## initially bare GaN(10-10), after adsorbing 9.1 HF per nm², 0.99 nm² cell
r2SCAN+rVV10 results
remark: a rebuilt layer, which a real surface needn't reach
change in vacuum level on surface modification, aligned to the potential in the slab interior: 0.40 eV

## bare alpha-Al₂O₃ (0001), C atom (bonded to 3 H and C; one of 2 alike) of intact adsorbed AlMe2(OiPr), coverage 0.73 per nm²
r2SCAN ΔSCF on r2SCAN+rVV10 geometries results
remark: its lab check passed, but had no case like this; at best metastable, as a reacted form is lower
binding energy Eb of the carbon 1s level with respect to the vacuum level of the surface without adsorbates (calibrated to one measured line): 290.03 eV

## α-quartz SiO2 in P3221, C on O's site next to Mg on Si's site, charge -1, spin 1/2, about C1 symmetry, nucleus: Mg with 3 O at 1.85 to 2.41 Å and 1 C at 2.06 Å, part of the defect, 2.06 Å from the atom with the most spin
PBEsol on HSE06 geometries results
²⁵Mg quadrupolar coupling constant CQ: 24.0 MHz
atomic spin population (Voronoi partitioning): 0.006 electrons

## HF/a-HfO₂ (coverage 5.0 nm⁻², clean starting surface), 1.20 nm² cell
r2SCAN+rVV10 results
remark: a rebuilt layer, which a real surface needn't reach; one patch of a glass that a learned potential made
back bonds broken per computational cell: 3

## an intermediate of the gas-phase ligand exchange NiCp2 + AlCl3 → NiCpCl + AlCpCl2, triplet, with both the old and the new bonds
PW6B95-D3(BJ)//ωB97X-D3(BJ) results
remark: not checked against measurements
relative enthalpy at 298 K (vs. separated reactants): -59.2 kJ mol⁻¹

## initially bare amorphous InGaZnO₄ surface after substitution of 2 Br for each of 1.7 O atoms per nm², reaction O(surface) + Br2(g) → 2 Br(surface) + 1/2 O2(g), 1.16 nm² cell
r2SCAN+rVV10 results
remark: not checked against measurements; one patch of a glass that a learned potential made
average reaction energy from zero to this coverage: -1.76 eV

## amorphous WO₃, OH coverage 4.1 nm⁻² (native WOx model), reaction O-H* + MoCl5 → O-MoCl4* + HCl at a full inhibitor layer of bis(dimethylamino)dimethylsilane (bound by SiMe2(NMe2)2 + 2 H* → SiC4H13N* + C2H7N; 2.0 per nm²), less one molecule per cell,, 1.46 nm² cell, gas at 10 Pa
transition-state theory on rev-vdW-DF2//r2SCAN+rVV10 results
remark: not checked against measurements; a product has no bond to the surface, and might desorb; a structure isn't fully relaxed; a surface atom is drawn up, over an unknown barrier; from a constrained structure, not a true saddle; one patch of a glass that a learned potential made; with estimated vibrations
log10 of the reverse rate constant in s⁻¹ at 400 °C: 10.5

## gas-phase dissociation Ru(allyl)I(CO)⁺ → RuI(CO)⁺ + allyl
ωB97M-V//ωB97X-D3(BJ) results
remark: not checked against measurements
reaction energy for dissociation at 0 K: 3.28 eV

## RuAl(110) (clean surface), O atom (bonded to H and C, and to Ru of the surface) of intact adsorbed acetic acid, coverage 1.00 per nm²
r2SCAN ΔSCF on r2SCAN+rVV10 geometries results
remark: its lab check passed, but had no case like this
O 1s binding energy (referenced to the Fermi level, calibrated to one measured line): 533.18 eV

## SiCl₂N(CH₃)₂ adsorbed on the Ni/Si-terminated NiSi(111) surface
rev-vdW-DF2 results
shortest interfacial N–Si bond, adsorbate N to surface Si: 1.96 Å
shortest interfacial Si–Ni bond, adsorbate Si to surface Ni: 2.20 Å
shortest adsorbate-surface Si-Si bond length: 2.74 Å
internal C-N bond length of the adsorbate: 1.49 Å
internal N-Si bond length of the adsorbate: 1.93 Å
largest Si-Cl bond length inside the adsorbate: 2.10 Å

## interstitial B at the coincidence interface of tetragonal MoSi2(110) with two sheets of graphene, most stable interstitial site, one solute atom per 0.71 nm², matched at 4:13 surface cells, rotated by 13.9°, graphene strained by 2.1% and 1.8%
r2SCAN+rVV10 results
remark: not checked against measurements; an idealized interface, with no sites tried inside the graphene
energy change on segregation from an interstitial site in bulk MoSi₂ (negative if energetically favourable): -1.84 eV

## Zn and Si co-doped wurtzite GaN (12.5% and 12.5% of cation sites, respectively), stress-free, one quasi-random Ga36Zn6Si6N48 cell, single domain
r2SCAN results
remark: not checked against measurements
second-order elastic constant C11: 353 GPa
second-order elastic constant C12: 131 GPa
second-order elastic constant C13: 97 GPa
second-order elastic constant C33: 388 GPa
second-order elastic constant C44: 95 GPa

## amorphous In-Ga-Zn oxide (In:Ga:Zn = 2:1:2), O atom (bonded to 2 In and 2 Zn; 3.45 Å from the defect) at interstitial H (charge +1; as a hydroxyl; nearest metals In at 2.6 Å, Zn at 2.7 Å, In at 2.7 Å, In at 2.7 Å and In at 2.8 Å)
HSE06 on r2SCAN geometries results
remark: such values missed their lab check; a learned potential made the glass
¹⁷O quadrupolar coupling constant C_Q: -1.74 MHz

## H-passivated Si(001)-(2×1) with −3.0% biaxial in-plane strain, reaction H* + H* → H2(g) (recombinative desorption) with one atom from each of two neighbouring top atoms that aren't dimerised (SiH-H and SiH-H), 2.22 nm² cell
HSE06-D3(BJ)//r2SCAN+rVV10 results
remark: not checked against measurements
ΔE_rxn (separated products): 0.16 eV
reaction energy to the adsorbed products, before desorption: 0.10 eV
ΔE_des of the gaseous product: 0.06 eV

## missing O atom near the interface of amorphous HfO₂ with amorphous InGa₃Zn₂O₈, 2.0 Å into the amorphous HfO2 from interface 1, at a site bonded to 3 Hf + 1 Zn, Fermi level at the VBM of amorphous InGa3Zn2O8, against O2 molecules
HSE06 results
remark: one site in one model; includes a wider rearrangement of the stack; a lower structure may be missing; not checked against measurements
ΔHf (q = +2): -3.66 eV

## an isolated pair of neutral Mg and Br atoms, lowest electronic state found, head-on collision, by centre-of-mass energy
scalar-relativistic MP2 results
remark: not checked against measurements
distance of closest approach at 3000 eV: 0.3121 Å